DFT results

When WMoIrPt (#47) is calculated with DFT-HSE06, the energy of formation is -0.32 eV per atom. When GaBiSe (P21/m) is calculated with HSE06+D3(BJ), the energy of formation is -0.35 eV per atom. When CaScTiPt₂ (#119) is calculated with PET-OMAD-S (machine-learned potential), the energy of formation is -0.84 eV per atom. When YPtAu₂ (#139) is calculated with DFT-r2SCAN, the energy of formation is -0.83 eV per atom.